| compound | symmetry | system | theory | remark | result | experimental value |
|---|---|---|---|---|---|---|
| Ba2SiO2S2 | P21/m | at 600 K | r2SCAN | - | a-axis phonon thermal conductivity κph 0.93 W/mK; lattice thermal conductivity along the b axis 1.6 W/mK; lattice thermal conductivity along the c axis 0.92 W/mK | - |
| Ba₂Ag₂SeSF₂ | P4mm, no. 99 | - | r2SCAN | - | effective LO phonon energy ħω_LO 28 meV | - |
| KAgTe | P63/mmc | - | r2SCAN+rVV10 | - | K RMS displacement per axis at 298 K 0.145 Å; Ag RMS displacement per axis at 298 K 0.145 Å; Te RMS displacement per axis at 298 K 0.130 Å | - |
| NiSeO₃ (nickel(II) selenite) | Pnma, no. 62 | - | HSE06 | - | ε∞ 4.24; refractive index 2.06; refractive index anisotropy (Δn) 0.147; sub-bandgap reflectance 0.120; electronic part of the polarisability (αel) 6.84 Å³ per formula unit | - |
| defect chalcopyrite cadmium selenogallate | - | - | r2SCAN+rVV10 and r2SCAN | - | phonon frequency ω of the mode with the highest Raman intensity 138 1/cm; strongest Raman peak area as % of total spectral area 56; scattering efficiency of the strongest Raman line 2700 ×10⁻⁹ per cm per sr; total Raman scattering efficiency S 4900 ×10⁻⁹ per cm per sr; average electronic dielectric constant 6.62 | electronic permittivity = 6.7 (in the basal plane) |
| C₄H₁₈Cl₆Hg₃N₂O₂S₂ | P1̄, no. 2 | conduction electrons | HSE06 + SOC | - | 300 K Seebeck coefficient when doped to 1e+18 carriers per cubic centimeter -525 μV/K; 300 K Seebeck coefficient when doped to 1e+19 carriers per cubic centimeter -329 μV/K; 300 K Seebeck coefficient when doped to 1e+20 carriers per cubic centimeter -148 μV/K; 300 K Seebeck coefficient when doped to 1e+21 carriers per cubic centimeter -31 μV/K | - |
| olivine-type cobalt(III) phosphate | - | - | r2SCAN+U and HSE06 | - | static dielectric constant ε0 13.5 | - |
| KScS₂ | R3̄m, no. 166 | - | r2SCAN | - | effective LO phonon energy ħω_LO 42 meV | - |
| Zr3Pd4Bi4 | I-42m | - | r2SCAN + SOC | The undoped crystal's own electrons and holes change the coefficient by 10 μV/K or more up to 10¹⁹ per cm³ at 600 K and up to 10²⁰ at 900 K, and the second set's often at heavier doping and lower temperature too. Those values, of which some even have their sign reversed, hang on the gap, and on giving electrons and holes the same relaxation time. HSE06 gives these bands a gap of 0.54 eV | Seebeck coefficient at zero doping and T = 300 K -217 μV/K; Seebeck coefficient at zero doping and T = 600 K -114 μV/K; Seebeck coefficient at zero doping and T = 900 K -107 μV/K | - |
| PtSi3As2 | P1 | - | HSE06 + SOC | - | ratio of electrical conductivity to relaxation time along the highest-conductivity axis at 600 K without doping 0.0053 ×10¹⁸ per Ω m s; ratio of electrical conductivity to relaxation time along the highest-conductivity axis at 900 K without doping 0.13 ×10¹⁸ per Ω m s; undoped σ/τ along the second-best conducting axis at 600 K 0.0037 ×10¹⁸ per Ω m s; undoped σ/τ along the second-best conducting axis at 900 K 0.085 ×10¹⁸ per Ω m s; undoped σ/τ along the least conducting axis at 600 K 0.0019 ×10¹⁸ per Ω m s; undoped σ/τ along the least conducting axis at 900 K 0.069 ×10¹⁸ per Ω m s | - |
| ZnNi₉O₁₀ | P1̄, no. 2 | - | r2SCAN+U and HSE06 | - | static dielectric constant ε0 12.5 | - |
| CsPb | I41/acd | at 300 K | r2SCAN | - | 50% thermal conductivity accumulation frequency 12 1/cm; 90% thermal conductivity accumulation frequency 26 1/cm | - |
| Cs₂TeO₃ (caesium tellurite) | P321, no. 150 | - | r2SCAN and r2SCAN+rVV10 | signs depend on the cell's orientation | electro-optic tensor element r11 -2.42 pm/V; electro-optic tensor element r41 -1.06 pm/V | - |
| Ca₃PtO₆ | R3̄, no. 148 | absolute temperature 300 K | r2SCAN | - | median mean free path of heat carriers 62 nm; median phonon group velocity (heat-carrying modes) 2.8 km s⁻¹; τ_median of heat-conducting phonons 17 ps | - |
| Ag2FeGeSe4 | Pmn21 | at 300 K | r2SCAN | - | grain-interior phonon thermal conductivity parallel to a at 100 nm grain size 0.77 W/mK; grain-interior phonon thermal conductivity parallel to b at 100 nm grain size 0.49 W/mK; κL ∥ c (within one 100 nm grain) 0.67 W/mK | - |
| LaGaOS₂ | Pbcm, no. 57 | absolute temperature 300 K | r2SCAN | - | κ_lat 2.6 W/mK; phonon thermal conductivity of the isotopically pure crystal 2.6 W/mK; lattice thermal conductivity κL for 100 nm grains 2.0 W/mK; phonon thermal diffusivity 1.3 mm²/s; isochoric heat capacity per unit volume 1.94 MJ/(m³ K); anharmonic phonon linewidth as a percentage of phonon frequency (weighted by heat capacity) 2.0 | - |
| Tl2TiO3 | Pnma | electrons | HSE06 + SOC | - | peak relaxation-time-normalized power factor at 300 K 6.1 ×10¹⁰ W/(m K² s); peak relaxation-time-normalized power factor at 600 K 19 ×10¹⁰ W/(m K² s); peak relaxation-time-normalized power factor at 900 K 34 ×10¹⁰ W/(m K² s) | - |
| HfZrS₆ | Pm, no. 6 | - | r2SCAN+rVV10 | - | computed minimum vertical gap between the valence and conduction bands 1.49 eV; bandgap calculated with spin–orbit coupling (SOC) 1.40 eV | - |
| Ag₂P₂O₅F₂ | C2/c, no. 15 | holes in the valence band | r2SCAN + SOC | The holes are so heavy that they may hop rather than move in bands, which the calculation assumes | 300 K Seebeck coefficient when doped to 1e+18 carriers per cubic centimeter 731 μV/K; 300 K Seebeck coefficient when doped to 1e+19 carriers per cubic centimeter 533 μV/K; 300 K Seebeck coefficient when doped to 1e+20 carriers per cubic centimeter 336 μV/K; 300 K Seebeck coefficient when doped to 1e+21 carriers per cubic centimeter 146 μV/K | - |
| Zn₄InGaO₇ | P6₃/mmc, no. 194 | holes in the valence band | r2SCAN + SOC | - | 300 K Seebeck coefficient when doped to 1e+18 carriers per cubic centimeter 666 μV/K; 300 K Seebeck coefficient when doped to 1e+19 carriers per cubic centimeter 468 μV/K; 300 K Seebeck coefficient when doped to 1e+20 carriers per cubic centimeter 276 μV/K; 300 K Seebeck coefficient when doped to 1e+21 carriers per cubic centimeter 98 μV/K | - |
| SnSi₂O₆ | C2/c, no. 15 | - | r2SCAN | - | formation enthalpy -2.59 eV per atom | - |
| K₃V₅O₁₄ (potassium pentavanadate) | P31m, no. 157 | conduction electrons | HSE06 + SOC | - | 900 K Seebeck coefficient when doped to 1e+18 carriers per cubic centimeter -776 μV/K; 900 K Seebeck coefficient when doped to 1e+19 carriers per cubic centimeter -578 μV/K; 900 K Seebeck coefficient when doped to 1e+20 carriers per cubic centimeter -380 μV/K; 900 K Seebeck coefficient when doped to 1e+21 carriers per cubic centimeter -180 μV/K | - |
| ZnBeTe₂ | Cm, no. 8 | - | r2SCAN+rVV10 | without LO-TO splitting | highest phonon wavenumber at q = 0 (without LO–TO splitting) 467 1/cm | - |
| KNaMg2Si4O10F2 | C2/m | at 600 K | r2SCAN | - | phonon frequency at 50% of cumulative κ_lat (grain size 100 nm) 176 1/cm; phonon frequency at 90% of cumulative κ_lat (grain size 100 nm) 483 1/cm | - |